LaAgGa6 [P4/mmm] was studied in PBEsol, where its compression modulus equals 79 GPa.
Within PBEsol, BaZrN2 [P4/nmm] is found to have a compression modulus of 110 GPa.